{"formula": "Ta₂TiMoS₈", "sg": "Pmm2", "case": "+1% equibiaxial strain in (010), other strain components zero", "xc": "r²SCAN+D3(BJ)", "electronic density of states near the Fermi level (within about 0.4 eV) [states/eV per atom]": 0.570, "strain-induced change in total energy [meV atom⁻¹]": 2.766, "mean biaxial stress (tension positive) [GPa]": 2.494}
{"formula": "Si₈C₃Ge₅", "sg": "Cm", "case": "+2.4% (001) biaxial strain", "xc": "DFT (PBEsol)", "electronic density of states near the Fermi level (within about 0.4 eV) [states/eV per atom]": 0.143, "mean biaxial stress (tension positive) [GPa]": 3.334}
{"formula": "TiMn₂", "sg": "P6₃/mmc", "case": "uniaxial ε_[11̄00] = +3%, ε⊥ = 0", "xc": "DFT (PBEsol)", "electronic density of states near the Fermi level (within about 0.4 eV) [states/eV per atom]": 1.332, "strain-induced change in total energy [meV atom⁻¹]": 10.12, "stress along the uniaxial loading direction (positive for tension) [GPa]": 8.913}
{"formula": "La₂Ba₂CuO₆", "sg": "I4/mmm", "xc": "DFT (PBE)", "remark": "doubtful", "electronic density of states near the Fermi level (within about 0.4 eV) [states/eV per atom]": 0.095}
{"formula": "VWMo₂S₈", "sg": "P6̄m2", "case": "in the TaWMo₂S₈ lattice", "xc": "PBE+D3(BJ)", "electronic density of states near the Fermi level (within about 0.4 eV) [states/eV per atom]": 0.149, "spin polarisation in the vicinity of the Fermi level [%]": -26.63, "maximum spin magnetic moment on a single atom [μ_B]": 0.750}
{"formula": "AlSb2PTe5", "sg": "P-3m1", "case": "P-3m1 order with 0% unlike pairs", "xc": "rev-vdW-DF2", "electronic density of states near the Fermi level (within about 0.4 eV) [states/eV per atom]": 0.472, "energy per atom referenced to the P3m1 atomic arrangement [meV atom⁻¹]": 0.990}
{"formula": "Hf₃Ni₂Si₃", "sg": "Cmcm", "case": "+1.6% (010) biaxial strain", "xc": "r2SCAN meta-GGA", "electronic density of states near the Fermi level (within about 0.4 eV) [states/eV per atom]": 0.496, "strain-induced change in total energy [meV atom⁻¹]": 6.775, "mean biaxial stress (tension positive) [GPa]": 4.523}
{"formula": "NbAl₅", "sg": "P6₃22", "case": "uniaxial strain ε = +1.6% along [0001]", "xc": "DFT (PBEsol)", "remark": "doubtful: the average over energy may be far from the value at the Fermi level itself, and can even change the other way", "electronic density of states near the Fermi level (within about 0.4 eV) [states/eV per atom]": 0.508}
{"formula": "Mg₄Ir₁₀CoNiB₄", "sg": "P4/m", "xc": "DFT-LDA", "electronic density of states near the Fermi level (within about 0.4 eV) [states/eV per atom]": 0.635, "spin polarisation in the vicinity of the Fermi level [%]": -12.31, "maximum spin magnetic moment on a single atom [μ_B]": 1.628}
{"formula": "Ti₃TaAl₈", "sg": "Imm2", "case": "-2% (010) biaxial strain", "xc": "vdW-DF-C09", "electronic density of states near the Fermi level (within about 0.4 eV) [states/eV per atom]": 0.458}
{"formula": "Ir₃Ni₅Ge₂Si₆", "sg": "Pm", "case": "+2% equibiaxial strain in (001), other strain components zero", "xc": "DFT (PBE)", "electronic density of states near the Fermi level (within about 0.4 eV) [states/eV per atom]": 0.324, "strain-induced change in total energy [meV atom⁻¹]": 12.69, "mean biaxial stress (tension positive) [GPa]": 7.162}
{"formula": "Hf₂ZrNbO₈", "sg": "Pmm2", "case": "-0.75% (001) biaxial strain", "xc": "DFT (PBEsol)", "remark": "doubtful", "electronic density of states near the Fermi level (within about 0.4 eV) [states/eV per atom]": 0.261}